Computed values

DFT (r2SCAN) gives GdRuC2 in Cmcm an electronic density of states at the Fermi level N(EF) of 0.47 per eV per atom.
r2SCAN+rVV10 predicts that Sb3SBr7 in Cm has a hole effective mass at 14 degrees from the crystallographic c direction of 0.84 m_0, a b-axis hole effective mass of 2.6 m_0 and a mh* (14° from a*) of 3.8 m_0.
DFT (r2SCAN) gives U2Ru2Sn in P4/mbm a 6d orbital population per U atom (occupied states) of 2.8, a uranium 6d band centre (filled states only, Fermi level at zero) of -2.84 eV, a 5f orbital population per U atom (occupied states) of 2.9, a uranium 5f band centre (filled states only, Fermi level at zero) of -0.96 eV, a 4d orbital population per Ru atom (occupied states) of 7.2 and a ruthenium 4d band centre (filled states only, Fermi level at zero) of -2.52 eV.
DFT (r2SCAN) predicts that CeB4 in P4/mbm has a Ce 5d partial density of states at the Fermi level per eV per Ce atom of 0.28, a Ce 4f partial density of states at the Fermi level per eV per Ce atom of 2.09 and a B 2p partial density of states at the Fermi level per eV per B atom of 0.097.